Compound  Space group  Functional  Remark  Mixing energy relative to Fe2CuAl3 and Ru2CuAl3 in the P4/mmm structure [meV per atom]
FeRuCuAl3  I4/mmm  LDA  doubtful: it includes the strain energy of another functional's geometry  19.43